First-principles data

B substituting for Si at the Σ3 (112)[1-10] symmetric tilt grain boundary in diamond-cubic Si, most stable site, charge -1, one solute atom per 1.45 nm² by r²SCAN (remark: no finite-size charge correction) -> nearest Si neighbour distance from the B solute 2.02 Å, q_Bader of the B solute -1.86 e, volume of the Voronoi polyhedron around the B solute 13.9 Å³